DFT results

| Formula | System | Functional | Remark | Ead (negative values indicate attraction to the surface) [eV] |
|---|---|---|---|---|
| AlMe3 adsorbed on Si(100)-(2×1), with one NH2 and one H on each dimer, and every NH2 on the same side of the row | coverage 0.85 per nm², intact | r2SCAN+rVV10 | not checked against measurements; counts from the monomer, though the vapour can be largely dimers | -1.36 |
| BF3 adsorbed on amorphous Al2O3 with 7.2 F per nm² | coverage 0.90 per nm², intact | RPBE-D3//r2SCAN+rVV10 | not checked against measurements; one small patch, and a learned potential made the glass; the surface is metastable, as it has a lower form; a bond of the surface opens | -1.02 |
| AlMe2Cl adsorbed on bare α-quartz SiO2(0001), closed by siloxane bridges | coverage 0.70 per nm², intact | r2SCAN+rVV10 | not checked against measurements; counts from the monomer, though the vapour can be largely dimers | -0.60 |